Q: What does DFT (r2SCAN) give for an O vacancy in amorphous InGaZnO4 of low density (4.75 g/cm³) (mean over sites) (remark: a learned potential made the glass; not checked against measurements; the RPA puts such levels lower in energy)?
A: The (2+/0) charge transition level below the CBM is 0.22 eV, the CTL (+2/0) depth from the CBM, including any downhill hop at each charge is 0.08 eV and the ε(+2/0) below the CBM, with both charge states at the same site is 0.29 eV.

Q: What does DFT (r2SCAN) give for an O vacancy in amorphous In-Zn oxide (In:Zn = 1:2) (156-atom sample no. 3) (remark: a learned potential made the glass; not checked against measurements; the RPA puts such levels lower in energy)?
A: The trap depth below E_C of the (+2/0) level, with the energetically preferred site taken for each charge is -0.54 eV.

Q: What does HISS give for the N_O defect in a-In-Ga-Zn-O with a cation ratio of In:Ga:Zn = 1:1:4 (O site, originally CN = 4 with r(O–Zn) = 1.94, 1.99, 2.01, 2.02 Å) (remark: a learned potential made the glass; not checked against measurements, and a related check on crystals missed; a single hole may be bound too weakly; one site in one model; may include the glass's own relaxation)?
A: The (0/-) charge transition level below the CBM is 1.05 eV and the (0/-) charge transition level above the VBM is 2.25 eV.

Q: What does hybrid DFT (HSE06) give for V_O defect in amorphous In-Zn oxide, In/Zn = 5/1 (O site adjacent to 3 × In, average of 8 such sites) (remark: a learned potential made the glass; not checked against measurements; the RPA puts such levels lower in energy; leaves out sites that trap nothing; some of its traps are shallow in r2SCAN, and may ionise in a larger cell)?
A: The (2+/0) charge transition level below the CBM is -0.32 eV.

Task: estimate the DD-PBE0 result for N on O's site in amorphous In-Ga oxide (In:Ga = 1:5) (at an O site originally bonded to Ga at 1.84 Å, Ga at 1.84 Å, Ga at 1.92 Å) (remark: a learned potential made the glass; not checked against measurements, and a related check on crystals missed; a single hole may be bound too weakly; one site in one model).
Answer: (0/-) charge transition level below the CBM 1.69 eV and (0/-) charge transition level above the VBM 2.73 eV

Q: What does HSE06 (relaxed in HSE06) give for O at an interstitial site in amorphous In-Ga oxide (In:Ga = 1:1 at. ratio) (at a site where it rests at charge 0 as a peroxide ion, with O bonded to Ga at 1.95 Å, and O bonded to Ga at 1.92 Å, Ga at 1.96 Å) (remark: a learned potential made the glass; not checked against measurements, and a related check on crystals missed; the RPA puts such levels lower in energy; one site in one model)?
A: The (0/2-) charge transition level below the CBM is 0.97 eV.

Task: estimate the DFT (r2SCAN) result for the N_O defect in a-In-Ga-Zn-O with a cation ratio of In:Ga:Zn = 1:3:2 (threefold O site in the pristine host, with Ga at 1.84 Å, Zn at 1.88 Å and In at 2.22 Å) (remark: a learned potential made the glass; not checked against measurements, and a related check on crystals missed; a single hole may be bound too weakly; one site in one model).
Answer: (+/0) charge transition level below the CBM 1.62 eV, (0/-) charge transition level below the CBM 1.01 eV, (+/0) charge transition level above the VBM 0.16 eV and (0/-) charge transition level above the VBM 0.77 eV

Task: estimate the DD-PBE0 result for interstitial O in amorphous In-Ga-Zn oxide (In:Ga:Zn = 5:1:6) (at a site where it rests at charge 0 as a peroxide ion, with O bonded to In at 2.20 Å, In at 2.28 Å, In at 2.55 Å, and O bonded to In at 2.23 Å, In at 2.28 Å, Zn at 2.40 Å) (remark: a learned potential made the glass; not checked against measurements, and a related check on crystals missed; a single hole may be bound too weakly; one site in one model).
Answer: (0/-) charge transition level below the CBM 0.29 eV and (0/-) charge transition level above the VBM 2.68 eV

Task: estimate the DD-PBE0 result for interstitial O in amorphous In-Ga-Zn oxide (In:Ga:Zn = 2:3:1) (at a site where it rests at charge 0 as a peroxide ion, with O bonded to Ga at 1.94 Å, In at 2.12 Å, and O bonded to Ga at 2.00 Å, In at 2.61 Å) (remark: a learned potential made the glass; not checked against measurements, and a related check on crystals missed; a single hole may be bound too weakly; one site in one model; includes a lasting rearrangement of the glass).
Answer: (0/-) charge transition level below the CBM 1.53 eV, (-/2-) charge transition level below the CBM 2.31 eV, (0/-) charge transition level above the VBM 2.08 eV and (-/2-) charge transition level above the VBM 1.30 eV

Q: What does DFT (r2SCAN) give for Cl on O's site in amorphous Ga2O3 (at an O site originally bonded to Ga at 1.81 Å, Ga at 1.87 Å, Ga at 1.92 Å) (remark: a learned potential made the glass; not checked against measurements; one site in one model)?
A: The (+/-) charge transition level below the CBM is -0.19 eV.

Task: estimate the HISS result for the F_O defect in a-In-Ga-Zn-O with a cation ratio of In:Ga:Zn = 4:1:1 (parent site O, CN = 4: Ga (1.98 Å), In (2.11, 2.23, 2.43 Å)) (remark: a learned potential made the glass; not checked against measurements; one site in one model; includes a lasting rearrangement of the glass).
Answer: (+/-) charge transition level below the CBM -0.58 eV

Task: estimate the HISS result for oxygen interstitial (O_i) in a-In-Ga-Zn-O with In:Ga:Zn = 3:2:1 (site relaxing to an O–O peroxide dimer in the 0 charge state, with neighbors Ga at 1.86 Å and In at 2.18 Å on one end, Ga at 2.16 Å and In at 2.17 Å on the other) (remark: a learned potential made the glass; not checked against measurements, and a related check on crystals missed; one site in one model).
Answer: (0/2-) charge transition level below the CBM 1.02 eV and (0/2-) charge transition level above the VBM 2.30 eV

Task: estimate the DFT (r2SCAN) result for interstitial H in amorphous In-Ga-Zn oxide (In:Ga:Zn = 5:1:3) (168-atom sample no. 4) (remark: a learned potential made the glass; not checked against measurements; the RPA puts such levels lower in energy; the trap may ionise in a larger cell).
Answer: trap depth below E_C of the (+1/-1) level, with the energetically preferred site taken for each charge -1.03 eV

Q: What does HSE06 (relaxed in HSE06) give for N on O's site in amorphous In-Ga-Zn oxide (In:Ga:Zn = 1:4:1) (at an O site originally bonded to Ga at 1.82 Å, Ga at 1.83 Å, Zn at 2.02 Å) (remark: a learned potential made the glass; not checked against measurements, and a related check on crystals missed; the RPA puts such levels lower in energy; one site in one model; includes a lasting rearrangement of the glass)?
A: The (+/-) charge transition level below the CBM is 0.92 eV.

Task: estimate the DFT (r2SCAN) result for O at an interstitial site in amorphous Ga-Zn oxide (Ga:Zn = 1:2 at. ratio) (at a site where it rests at charge 0 as a peroxide ion, with O bonded to Zn at 1.97 Å, Ga at 2.21 Å, Zn at 2.24 Å, and O bonded to Zn at 1.93 Å, Zn at 2.00 Å) (remark: a learned potential made the glass; not checked against measurements, and a related check on crystals missed; a single hole may be bound too weakly; one site in one model).
Answer: (0/-) charge transition level below the CBM 0.82 eV and (0/-) charge transition level above the VBM 0.74 eV

Task: estimate the HSE06 (relaxed in HSE06) result for one H atom captured in an O vacancy in a-InGaZnO_x (In:Ga:Zn = 4:2:3) (mean across sites) (remark: a learned potential made the glass; not checked against measurements; the RPA puts such levels lower in energy; leaves out sites that trap nothing, so probably too deep for the whole film; some of its traps are shallow in r2SCAN, and may ionise in a larger cell).
Answer: (+/-) charge transition level below the CBM -0.77 eV and CTL (+1/-1) depth from the CBM, including any downhill hop at each charge -0.90 eV

Task: estimate the HISS result for N on O's site in amorphous In-Zn oxide (In:Zn = 1:3) (at an O site originally bonded to In at 2.08 Å, In at 2.11 Å, Zn at 2.15 Å, In at 2.35 Å) (remark: a learned potential made the glass; not checked against measurements, and a related check on crystals missed; one site in one model).
Answer: (+/-) charge transition level below the CBM 0.34 eV and (+/-) charge transition level above the VBM 2.68 eV

Q: What does HISS give for interstitial O in amorphous In-Ga-Zn oxide (In:Ga:Zn = 10:1:1) (at a site where it rests at charge 0 as a peroxide ion, with O bonded to Ga at 1.87 Å, In at 2.24 Å, and O bonded to In at 2.21 Å, In at 2.30 Å) (remark: a learned potential made the glass; not checked against measurements, and a related check on crystals missed; a single hole may be bound too weakly; one site in one model)?
A: The (0/-) charge transition level below the CBM is -0.01 eV, the (-/2-) charge transition level below the CBM is 1.39 eV, the (0/-) charge transition level above the VBM is 2.99 eV and the (-/2-) charge transition level above the VBM is 1.59 eV.

Task: estimate the hybrid DFT (HSE06) result for oxygen interstitial (O_i) in a-In-Ga-Zn-O with In:Ga:Zn = 1:1:2 (site relaxing to a peroxide at q = 0, first O: d(O–Ga) = 1.97, 2.05 Å, second O: d(O–Ga) = 1.92 Å, d(O–Zn) = 1.95 Å) (remark: a learned potential made the glass; not checked against measurements, and a related check on crystals missed; the RPA puts such levels lower in energy; one site in one model; includes a lasting rearrangement of the glass).
Answer: (0/2-) charge transition level below the CBM 0.75 eV

Q: What does HSE06 (relaxed in HSE06) give for hydrogen interstitial (H_i) in a-In-Ga-Zn-O with In:Ga:Zn = 2:1:1 (171-atom supercell, sample 7) (remark: a learned potential made the glass; not checked against measurements; the RPA puts such levels lower in energy)?
A: The level depth E_C − ε(+1/-1) with each charge at its own most stable site (charge -1 limited to the hydride form) is -0.86 eV and the trap depth below E_C of the (+1/-1) level, with the energetically preferred site taken for each charge is -0.47 eV.

Task: estimate the HISS result for O at an interstitial site in amorphous In-Zn oxide (In:Zn = 1:1 at. ratio) (at a site where it rests at charge 0 as a peroxide ion, with O bonded to Zn at 2.04 Å, In at 2.21 Å, Zn at 2.27 Å, and O bonded to Zn at 2.07 Å, In at 2.17 Å, Zn at 2.28 Å) (remark: a learned potential made the glass; not checked against measurements, and a related check on crystals missed; a single hole may be bound too weakly; one site in one model).
Answer: (0/-) charge transition level below the CBM 0.75 eV, (-/2-) charge transition level below the CBM 1.05 eV, (0/-) charge transition level above the VBM 2.08 eV and (-/2-) charge transition level above the VBM 1.78 eV

Task: estimate the HSE06 (relaxed in HSE06) result for interstitial O in amorphous In-Ga-Zn oxide (In:Ga:Zn = 3:1:1) (at a site where it rests at charge 0 as a peroxide ion, with O bonded to In at 2.16 Å, In at 2.19 Å, and O bonded to In at 2.16 Å, In at 2.19 Å, Zn at 2.48 Å) (remark: a learned potential made the glass; not checked against measurements, and a related check on crystals missed; the RPA puts such levels lower in energy; one site in one model).
Answer: (0/2-) charge transition level below the CBM 0.68 eV

Task: estimate the HSE06 (relaxed in HSE06) result for interstitial O in amorphous In-Ga oxide (In:Ga = 3:1) (at a site where it rests at charge 0 as a peroxide ion, with O bonded to Ga at 1.95 Å, In at 2.22 Å, and O bonded to Ga at 1.93 Å, In at 2.33 Å) (remark: a learned potential made the glass; not checked against measurements, and a related check on crystals missed; one site in one model).
Answer: (0/-) charge transition level below the CBM 0.08 eV, (-/2-) charge transition level below the CBM 0.92 eV, (0/2-) charge transition level above the VBM 1.81 eV, (0/-) charge transition level above the VBM 2.22 eV and (-/2-) charge transition level above the VBM 1.39 eV

Q: What does HSE06 (relaxed in HSE06) give for the F_O defect in a-In-Ga-Zn-O with a cation ratio of In:Ga:Zn = 1:3:6 (on the O site with neighbors Ga (1.87 Å), Ga (1.92 Å), Zn (2.02 Å) and In (2.42 Å) in the pristine host) (remark: a learned potential made the glass; not checked against measurements; one site in one model; may include the glass's own relaxation; the ion has left its site, so it's more like an interstitial near a neutral vacancy)?
A: The (+/-) charge transition level below the CBM is -0.40 eV.

Task: estimate the HISS result for the N-for-O substitution in amorphous Ga-Zn oxide with 2 Ga to every 1 Zn (in place of an O atom that was bonded to two Ga (1.85, 2.03 Å) and two Zn (2.12, 2.15 Å)) (remark: a learned potential made the glass; not checked against measurements, and a related check on crystals missed; one site in one model; includes a lasting rearrangement of the glass).
Answer: (+/-) charge transition level below the CBM 1.68 eV and (+/-) charge transition level above the VBM 2.12 eV

Q: What does DD-PBE0 give for the Cl_O defect in a-In-Ga-Zn-O with a cation ratio of In:Ga:Zn = 2:1:2 (mean across sites) (remark: a learned potential made the glass; not checked against measurements; some of its traps are shallow in r2SCAN, and may ionise in a larger cell)?
A: The (+/-) charge transition level below the CBM is -0.54 eV.

Task: estimate the HSE06 (relaxed in HSE06) result for the F_O defect in a-In-Ga-Zn-O with a cation ratio of In:Ga:Zn = 3:1:2 (where the removed O had bonds to Zn (1.98 Å), Ga (2.01 Å) and In (2.08 and 2.18 Å)) (remark: a learned potential made the glass; not checked against measurements; one site in one model; may include the glass's own relaxation).
Answer: (+/-) charge transition level below the CBM -0.48 eV

Q: What does DFT (r2SCAN) give for O at an interstitial site in amorphous Ga-Zn oxide (Ga:Zn = 5:1 at. ratio) (at a site where it rests at charge 0 as a peroxide ion, with O bonded to Ga at 1.90 Å, and O bonded to Ga at 1.92 Å, Ga at 2.01 Å) (remark: a learned potential made the glass; not checked against measurements, and a related check on crystals missed; a single hole may be bound too weakly; one site in one model)?
A: The (0/-) charge transition level below the CBM is 1.32 eV, the (-/2-) charge transition level below the CBM is 1.52 eV, the (0/-) charge transition level above the VBM is 0.79 eV and the (-/2-) charge transition level above the VBM is 0.60 eV.

Task: estimate the rev-vdW-DF2 result for N-for-B substitution in a suspended h-BN monolayer (remark: the conduction band edge is a weakly bound state; such values missed their lab check).
Answer: (+/0) charge transition level below the CBM 3.86 eV and (0/-) charge transition level below the CBM -0.38 eV

Q: What does hybrid DFT (HSE06) give for the peroxide state of self-trapped holes (charge +2) in amorphous In-Zn oxide with cation ratio In:Zn = 2:1 (on atoms within a few Å of an O site at the VBM, initial O–Zn bond lengths 1.89, 1.90, 1.94 and 2.02 Å) (remark: a learned potential made the glass; not checked against measurements, and a related check on crystals missed; one site in one model)?
A: The (2+/0) charge transition level below the CBM is 1.12 eV and the (2+/0) charge transition level above the VBM is 0.76 eV.

Task: estimate the HISS result for N on O's site in amorphous In-Ga oxide (In:Ga = 1:2) (at an O site originally bonded to Ga at 1.87 Å, Ga at 1.88 Å, Ga at 2.04 Å) (remark: a learned potential made the glass; not checked against measurements, and a related check on crystals missed; a single hole may be bound too weakly; one site in one model).
Answer: (+/0) charge transition level below the CBM 1.24 eV, (0/-) charge transition level below the CBM 1.14 eV, (+/0) charge transition level above the VBM 2.71 eV and (0/-) charge transition level above the VBM 2.81 eV

Q: What does HSE06 (relaxed in HSE06) give for the F-for-O substitution in amorphous In-Zn oxide with 1 In to every 5 Zn (in place of an O atom that was bonded to two Zn (2.00, 2.11 Å) and two In (2.15, 2.21 Å)) (remark: a learned potential made the glass; not checked against measurements; one site in one model)?
A: The (+/-) charge transition level below the CBM is -0.77 eV.